Calculations on Mn on B's site in BN (F-43m) (charge +2, spin 1, about Td symmetry, nucleus: B with 4 N at 1.54 to 1.58 Å, 2.63 Å from the atom with the most spin, mean of 12 alike) with HSE yield a C_Q(¹¹B) of 0.95 MHz, an asymmetry parameter η of 0.38, a net spin within the atom's Voronoi cell of 0.012 electrons, a s-orbital spin population in the atom's PAW sphere of 0.003 electrons and an atomic p spin population ρ_p (PAW sphere) of 0.009 electrons.